germanium, Mnᵢ defect, at the measured lattice, charge +1, spin 2, about C3v symmetry, nucleus: Ge with 4 Ge at 2.43 to 2.53 Å and 1 Mn at 2.88 Å, 2.88 Å from the atom with the most spin, mean of 3 alike; PBEsol on HSE06 geometries; net spin on the atom (in its Voronoi cell) -0.002 electrons
α-quartz SiO2(10-10) with 7.6 vicinal silanols per nm², ordered monolayer of the aminosilane C22H49NSi (O-H* + R-SiMe2(NMe2) → O-SiMe2R* + HNMe2, R = octadecyl), 2.55 molecules/nm², 2 per cell; rev-vdW-DF2 (remark: not checked against measurements); reaction energy per molecule (from the uncoated surface and the gas, negative if favourable) -1.91 eV; reaction energy per area (from the uncoated surface and the gas, negative if favourable) -4.9 eV/nm²
gas-phase ion-pair formation e⁻ + Hf(OMe)4(py) → Hf(OMe)3(py)⁺ + OCH3⁻ + e⁻, py: pyridine; r²SCAN-D4//ωB97X-D3(BJ) (remark: not checked against measurements); thermochemical threshold energy at 0 K 7.29 eV
HfH₃F + SiH₄ → HfH₄ + SiH₃F (gas-phase ligand exchange); CCSD(T)//ωB97X-D3(BJ) (remark: not checked against measurements; the saddle lies below the separated products; its basis overbinds saddles with such heavy atoms, so the barrier is probably too low); activation enthalpy at 298 K (from separated reactants, singlet path) 104.2 kJ/mol
VN [Fm-3m], in shear on (001) along [110], other stresses relaxed; r2SCAN meta-GGA (remark: in r2SCAN the structure is unstable, or nearly so, even before it's strained); shear modulus (at small strain) 149 GPa
corundum (aluminum oxide), Ga(Al)-Oᵢ complex, lowest formation energy configuration for each q; r2SCAN meta-GGA (remark: not checked against measurements); transition level above valence band (+1/0) 0.65 eV; pressure coefficient of the transition level's height above the valence band (+1/0) -12 meV/GPa; pressure coefficient of the transition level's depth below the conduction band (+1/0) 62 meV/GPa
single In adatom at a densely packed step edge of Nb(110); transition-state theory on RPBE with PBEsol's prefactor (remark: the same calculation in r2SCAN+rVV10 missed its lab check on barriers; the slab's magnetism may be an artefact); rate per path of hopping along the step's foot (25 °C) 4.5e+08 s⁻¹; rate per path of hopping along the step's foot (100 °C) 2.4e+09 s⁻¹; rate per path of hopping along the step's foot (250 °C) 1.6e+10 s⁻¹; rate per path of hopping along the step's foot (400 °C) 4.6e+10 s⁻¹
a single Ta adatom on W(211); DFT (PBEsol) (remark: the same calculation in r2SCAN+rVV10 missed its lab check on metal adatoms); adsorption energy from the free atom (negative if bound) -8.689 eV
uncovered hexagonal La₂O₃(0001), band of the Si-O stretch of O bonded to three La and Si (mixed with the rock of CH3 bonded to Si; skeletal bend at La bonded to six O; the lower in wavenumber of 2 such; one mode per cell) at the reacting site after the step SiMe3(NMe2) → SiMe3* + NMe2*, 1.2 nm² per periodic cell; rev-vdW-DF2 (remark: the product may have lower forms); mean length of the stretching bonds 1.672 Å
CH3CHOH adsorbed on Ru(0001) precovered with 3.1 Me-amd per nm², 1.59 nm² cell, Me-amd: N,N'-dimethylacetamidinate; RPBE//rev-vdW-DF2 (remark: the same calculation in rev-vdW-DF2 missed its lab check on clean surfaces); formation energy (against CH4(g), H2O(g) and H2(g)) 4.20 eV
Ni(EtCp)2 adsorbed on Al/Ni-terminated NiAl(110) precovered with 1.8 CH3CH(CH2)CH3 per nm², slab cell with a surface area of 1.64 nm²; RPBE//rev-vdW-DF2 (remark: the same calculation in rev-vdW-DF2 missed its lab check on clean surfaces); adsorption energy (negative if bound) 0.29 eV
perovskite-phase BaZrO₃ with Zr and O vacancies (1 and 2, respectively, per 8 formula units), unstressed, most stable arrangement identified, Pm space group; r²SCAN+rVV10 (remark: not checked against measurements); mean bond length of Ba 2.924 Å; shortest bond of Ba 2.744 Å; effective coordination number of Ba 10.3; largest displacement of Ba from its ideal site 0.31 Å; mean bond length of Zr 2.077 Å; shortest bond of Zr 1.869 Å
gaseous SnCl4, name: tin tetrachloride; binary-encounter-Bethe (BEB) theory on G0W0 levels//ωB97X-D3(BJ) (remark: not checked against measurements); electron-impact ionization rate coefficient (Maxwellian electrons, kT = 2 eV) 2.2e-16 m³/s; electron-impact ionization rate coefficient (Maxwellian electrons, kT = 3 eV) 2.5e-15 m³/s; electron-impact ionization rate coefficient (Maxwellian electrons, kT = 5 eV) 2e-14 m³/s; electron-impact ionization rate coefficient (Maxwellian electrons, kT = 10 eV) 1.1e-13 m³/s
hydroxylated rutile SnO₂(110) at terminal and bridging OH coverages of 4.7 and 4.7 per nm², reaction O-H* + Sn(iPr)(NMe2)3 → O-Sn(iPr)(NMe2)2* + HNMe2 (first ligand exchange), in-plane supercell area 1.29 nm²; HSE06-D3(BJ)//r²SCAN+rVV10 (remark: r2SCAN+rVV10 missed its lab check on barriers; a barrierless path may exist; a lower path may exist; sensitive to the slab's thickness); activation barrier (from the adsorbed state) 0.08 eV; transition-state energy (relative to the separated reactants) -1.12 eV
HfO₂ on (0001)-oriented GaN, Ga atom (bonded to 4 N at 1.90 to 1.98 Å; 1.9 Å from the defect's centre; 1.6 Å into the GaN from the interface at the N face (000-1) of GaN) at an N dangling bond (backed by three Ga) (charge -1; 0.9 Å into the GaN from the interface at the N face (000-1) of GaN) in a stack; PBEsol ΔSCF on HSE06 geometries (remark: atoms' shifts narrowly missed their lab check; one small model of the interface); core-level Ga 2p binding-energy shift (relative to the same atom without the defect) -0.67 eV; initial-state part of the Ga 2p shift (relative to the same atom without the defect) -0.61 eV; final-state (screening) part of the Ga 2p shift (relative to the same atom without the defect) -0.06 eV
indium gallium oxide (amorphous, 1 In per 1 Ga), Ga atom (bonded to 4 O and 1 H; to 4 O without the defect; 1.62 Å from the defect) at an O vacancy holding two H (charge 0; as two H on metals; the missing O was bonded to 3 Ga; nearest metals Ga at 1.6 Å, Ga at 2.1 Å, Ga at 2.4 Å, In at 3.3 Å and Ga at 3.4 Å); HSE06 on r²SCAN geometries (remark: such values missed their lab check; a learned potential made the glass; includes a lasting rearrangement of the glass); quadrupole coupling C_Q of ⁷¹Ga -20.2 MHz